Computed values

BaIrRhCu [R3m]
functional: PBEsol
lattice parameter a: 4.332 Å
unit cell dimension c: 16.23 Å

CaGa2Al [Pnma], neutral Ga-on-Al antisite, 32-atom cell
functional: HISS
electronic density of states near the Fermi level (within about 0.4 eV): 0.240 states/eV per atom

La2Ir3NiP4 [P-4m2], neutral missing Ir atom (V(Ir)) (5-fold site), 40-atom supercell, elemental reference states
functional: optB88-vdW
remark: doubtful: it includes the strain energy of another functional's geometry
formation enthalpy: 1.85 eV

orthorhombic lanthanum gallate [Pnma], Y substituting for La (Y(La)), 1 out of 8
functional: r2SCAN
lattice parameter a: 5.507 Å
b-axis lattice constant: 7.769 Å
unit cell dimension c: 5.492 Å
average nearest-neighbor distance at the 8-coordinate dopant site: 2.485 Å
volume change per atom: -0.634 %

TiPdSi [Pnma], Ga substituting for Si (Ga(Si)), 1 out of 16
functional: r2SCAN
lattice parameter a: 6.337 Å
b-axis lattice constant: 3.768 Å
unit cell dimension c: 7.411 Å
average nearest-neighbor distance at the 9-coordinate dopant site: 2.614 Å
volume change per atom: 0.345 %

ZrCu4Al [F-43m], Cd substituting for Al (Cd(Al)), doped with 25% cadmium
functional: HSE06
electronic density of states near the Fermi level (within about 0.4 eV): 0.379 states/eV per atom

ordered Hf1.5Zr1.5CN2 [P3m1], neutral missing Zr atom (V(Zr)) (site 3 of 3), 36 atoms per supercell
functional: r2SCAN
electronic density of states near the Fermi level (within about 0.4 eV): 0.224 states/eV per atom

MgRuCo2C [P4/mmm]
functional: PBEsol+DMFT
calculated band gap Eg: 0.00 eV

CaMo2O6 [C2/m]
functional: PBEsol
net magnetization: 0.22 μB per atom

ScMo2Al4 [I4/mmm], neutral C interstitial, 28-atom cell, from the pure elements
functional: AM05
remark: doubtful: it includes the strain energy of another functional's geometry
formation enthalpy: 1.29 eV

ordered W0.25Mo0.75S1.5Te0.5 [P-6m2], neutral missing S atom (V(S)) (site 1 of 3), 36 atoms per supercell
functional: rVV10
remark: doubtful
total spin magnetic moment of the cell: 0.189 μ_B
maximum local spin moment: 0.045 μ_B

(11-20) Co6PdNi surface [P3m1], 6.3 Å slab
functional: BEEF-vdW
electronic density of states near the Fermi level (within about 0.2 eV): 1.138 states/eV per atom
degree of spin polarisation around EF: -73.53 %
maximum local spin moment: 1.974 μ_B

Al3As2Sb [P63mc], (10-10) surface, 3.6 Å film
functional: r2SCAN
specific surface energy: 0.54 J m-2

ordered Sn0.125Ge0.25Si0.625 [P-42m], Bi substituting for Sn (Bi(Sn)), 1 out of 4
functional: PBEsol
remark: doubtful: two programs disagree under PBEsol
total spin magnetic moment of the cell: 0.002 μ_B

CaIn6Sn [P4/mmm], neutral missing Ca atom (V(Ca)), 32-atom supercell, elemental reference states
functional: PET-OMat-S (machine-learned potential)
formation enthalpy: 1.67 eV

Sr3Zn3Ga [P-1]
functional: rev-vdW-DF2
calculated band gap Eg: 0.00 eV

NbFeB4 [P6/mmm], Ru substituting for Fe (Ru(Fe)), 1 out of 4
functional: LDA
remark: doubtful: it includes the strain energy of another functional's geometry
substitution energy E_sub: 1.16 eV

PtSeTe [P-3m1]
functional: vdW-DF-C09
electronic density of states near the Fermi level (within about 0.2 eV): 0.356 states/eV per atom

(100) tetragonal potassium tetrahydroborate surface, 7.0 Å slab
functional: SG4
CBM depth below vacuum: 1.03 eV

Pt2CuAl [I4/mmm], neutral Pt-on-Cu antisite, 32-atom cell, from the pure elements
functional: MACE-MPA-0 (machine-learned potential)
formation enthalpy: 0.43 eV

CaCdFe2Ge4O12 [C2]
functional: r2SCAN
mean bond length at the Ca site for 8-fold coordination: 2.505 Å
mean bond length at the Cd site for 8-fold coordination: 2.523 Å

Rh5Pd [P4/mmm]
functional: r2SCAN
V/N: 13.9 Å³/atom

A15 Ti3Pd, Ag substituting for Pd (Ag(Pd)), 1 out of 8
functional: r2SCAN
lattice parameter a: 5.050 Å
average nearest-neighbor distance at the 12-coordinate dopant site: 2.853 Å
volume change per atom: 0.562 %

YRh2Bi2 [Pmmn], (010) surface, 7.1 Å film
functional: TM
electronic density of states near the Fermi level (within about 0.2 eV): 0.752 states/eV per atom

ordered Zr0.5Ti0.5Se0.25S1.75 [Cm]
functional: HSE06+D3(BJ)
calculated band gap Eg: 0.98 eV

Tl2CdTiO4 [I-4]
functional: mBJ
median optical excitation energy: 6.757 eV

(100) Mg2ScZn surface [I4/mmm], 6.8 Å slab
functional: r2SCAN
electronic density of states near the Fermi level (within about 0.2 eV): 0.818 states/eV per atom

TaIrSi [Pnma], Ag substituting for Ta (Ag(Ta)), 1 out of 8
functional: r2SCAN
lattice parameter a: 6.392 Å
b-axis lattice constant: 3.821 Å
unit cell dimension c: 7.256 Å
average nearest-neighbor distance at the 15-coordinate dopant site: 2.972 Å
volume change per atom: 0.679 %

LISe [I4_1/amd], Te substituting for Se (Te(Se)), 1 out of 16
functional: optPBE-vdW
remark: doubtful: it includes the strain energy of another functional's geometry
substitution energy E_sub: 0.71 eV

CuPd6AuSn4 [P-3m1]
functional: MACE-MPA-0 (machine-learned potential)
V/N: 17.3 Å³/atom

FeRhSe2 [P-4m2]
functional: PBEsol+DMFT
largest persistent d-electron local moment in the paramagnet: 0.463 μ_B
largest instantaneous d-shell magnetic moment: 1.960 μ_B
effective mass enhancement: 1.409

ScNi2Cu4 [I4/mmm], (101) surface, 11.2 Å film
functional: HSE06
electronic density of states near the Fermi level (within about 0.2 eV): 0.401 states/eV per atom